barium zinc oxide in P3<sub>1</sub>21; Boltzmann equation in r²SCAN; share of the lattice thermal conductivity that is tunnelling between modes at 300 K by the Boltzmann equation in r2SCAN 9.33 %; ratio of the best direction's lattice thermal conductivity to the worst's at 300 K by the Boltzmann equation in r2SCAN 1.15; lattice thermal conductivity in its worst direction at 300 K by the Boltzmann equation in r2SCAN 2.74 W/(m K); mean width of the phonons, as a share of their frequency, at 300 K by the Boltzmann equation in r2SCAN 3.16 %; mean lattice thermal conductivity at 300 K by the Boltzmann equation in r2SCAN 2.88 W/(m K)
AuY<sub>4</sub>Te<sub>3</sub> in Cmmm; Boltzmann equation in r²SCAN+rVV10; share of the lattice thermal conductivity that is tunnelling between modes at 300 K by the Boltzmann equation in r2SCAN 3.34 %; mean width of the phonons, as a share of their frequency, at 300 K by the Boltzmann equation in r2SCAN 0.87 %
X2 phase yttrium monosilicate; Boltzmann equation in r²SCAN; share of the lattice thermal conductivity that is tunnelling between modes at 300 K by the Boltzmann equation in r2SCAN 12.68 %; ratio of the best direction's lattice thermal conductivity to the worst's at 300 K by the Boltzmann equation in r2SCAN 1.09; lattice thermal conductivity in r2SCAN at 300 K in the worst direction 3.62 W/(m K); mean width of the phonons, as a share of their frequency, at 300 K by the Boltzmann equation in r2SCAN 1.77 %; mean lattice thermal conductivity at 300 K by the Boltzmann equation in r2SCAN 3.76 W/(m K); vs observed: thermal conductivity = 4.4 W/(m K) (monoclinic C2/c, single crystal, 303 K, undoped)
PSe<sub>2</sub> in P2<sub>1</sub>; Boltzmann equation in r²SCAN+rVV10; share of the lattice thermal conductivity that is tunnelling between modes at 300 K by the Boltzmann equation in r2SCAN 8.40 %; ratio of the best direction's lattice thermal conductivity to the worst's at 300 K by the Boltzmann equation in r2SCAN 1.83; lattice thermal conductivity in its worst direction at 300 K by the Boltzmann equation in r2SCAN 0.67 W/(m K); mean width of the phonons, as a share of their frequency, at 300 K by the Boltzmann equation in r2SCAN 1.54 %; mean lattice thermal conductivity at 300 K by the Boltzmann equation in r2SCAN 0.90 W/(m K)
Nd<sub>2</sub>GeO<sub>5</sub> in P2<sub>1</sub>/c; Boltzmann equation in r²SCAN; share of the lattice thermal conductivity that is tunnelling between modes at 300 K by the Boltzmann equation in r2SCAN 33.73 %; ratio of the best direction's lattice thermal conductivity to the worst's at 300 K by the Boltzmann equation in r2SCAN 1.21; lattice thermal conductivity in its worst direction at 300 K by the Boltzmann equation in r2SCAN 1.37 W/(m K); mean width of the phonons, as a share of their frequency, at 300 K by the Boltzmann equation in r2SCAN 3.59 %; mean lattice thermal conductivity in r2SCAN at 300 K 1.5 W/(m K)
ordered BeTe<sub>0.5</sub>S<sub>0.5</sub> in I-42d; Boltzmann equation in r²SCAN+rVV10; share of the lattice thermal conductivity that is tunnelling between modes at 300 K by the Boltzmann equation in r2SCAN 0.42 %; ratio of the best direction's lattice thermal conductivity to the worst's at 300 K by the Boltzmann equation in r2SCAN 1.11; lattice thermal conductivity in its worst direction at 300 K by the Boltzmann equation in r2SCAN 32.00 W/(m K); mean width of the phonons, as a share of their frequency, at 300 K by the Boltzmann equation in r2SCAN 0.38 %; mean lattice thermal conductivity in r2SCAN with dispersion forces at 300 K 33.14 W/(m K)
CdCuAgGeSe<sub>4</sub> in I-4; Boltzmann equation in r²SCAN; share of the lattice thermal conductivity that is tunnelling between modes at 300 K by the Boltzmann equation in r2SCAN 8.82 %; ratio of the best direction's lattice thermal conductivity to the worst's at 300 K by the Boltzmann equation in r2SCAN 1.15; lattice thermal conductivity in its worst direction at 300 K by the Boltzmann equation in r2SCAN 1.14 W/(m K); mean width of the phonons, as a share of their frequency, at 300 K by the Boltzmann equation in r2SCAN 4.65 %; mean lattice thermal conductivity at 300 K by the Boltzmann equation in r2SCAN 1.25 W/(m K)
chalcopyrite magnesium silicon arsenide; Boltzmann equation in r²SCAN; share of the lattice thermal conductivity that is tunnelling between modes at 300 K by the Boltzmann equation in r2SCAN 0.60 %; ratio of the best direction's lattice thermal conductivity to the worst's at 300 K by the Boltzmann equation in r2SCAN 1.02; lattice thermal conductivity in its worst direction at 300 K by the Boltzmann equation in r2SCAN 20.94 W/(m K); mean width of the phonons, as a share of their frequency, at 300 K by the Boltzmann equation in r2SCAN 0.53 %; mean lattice thermal conductivity in r2SCAN at 300 K 21.08 W/(m K)
Cu2TiO3 in Cmc21; Boltzmann equation in r²SCAN; share of the lattice thermal conductivity that is tunnelling between modes at 300 K by the Boltzmann equation in r2SCAN 15.31 %; ratio of the best direction's lattice thermal conductivity to the worst's at 300 K by the Boltzmann equation in r2SCAN 1.48; lattice thermal conductivity in its worst direction at 300 K by the Boltzmann equation in r2SCAN 1.53 W/(m K); mean width of the phonons, as a share of their frequency, at 300 K by the Boltzmann equation in r2SCAN 3.99 %; mean lattice thermal conductivity in r2SCAN at 300 K 2.01 W/(m K)
dicalcium diborate in P2<sub>1</sub>/c; Boltzmann equation in r²SCAN; share of the lattice thermal conductivity that is tunnelling between modes at 300 K by the Boltzmann equation in r2SCAN 14.85 %; ratio of the best direction's lattice thermal conductivity to the worst's at 300 K by the Boltzmann equation in r2SCAN 1.41; lattice thermal conductivity in r2SCAN at 300 K in the worst direction 3.21 W/(m K); mean width of the phonons, as a share of their frequency, at 300 K by the Boltzmann equation in r2SCAN 2.16 %; mean lattice thermal conductivity at 300 K by the Boltzmann equation in r2SCAN 3.74 W/(m K)
Cu<sub>2</sub>AgPS<sub>4</sub> in Pmn2<sub>1</sub>; Boltzmann equation in r²SCAN; share of the lattice thermal conductivity that is tunnelling between modes at 300 K by the Boltzmann equation in r2SCAN 13.00 %; ratio of the lattice thermal conductivity in r2SCAN at 300 K in the best direction to that in the worst 1.13; lattice thermal conductivity in r2SCAN at 300 K in the worst direction 1.17 W/(m K); mean width of the phonons, as a share of their frequency, in r2SCAN at 300 K 5.0 %; mean lattice thermal conductivity at 300 K by the Boltzmann equation in r2SCAN 1.25 W/(m K)
Na2ZnSe2 in Ibam; Boltzmann equation in r²SCAN+rVV10; share of the lattice thermal conductivity that is tunnelling between modes at 300 K by the Boltzmann equation in r2SCAN 14.43 %; ratio of the best direction's lattice thermal conductivity to the worst's at 300 K by the Boltzmann equation in r2SCAN 1.48; lattice thermal conductivity in its worst direction at 300 K by the Boltzmann equation in r2SCAN 1.04 W/(m K); mean width of the phonons, as a share of their frequency, at 300 K by the Boltzmann equation in r2SCAN 5.19 %; mean lattice thermal conductivity at 300 K by the Boltzmann equation in r2SCAN 1.31 W/(m K)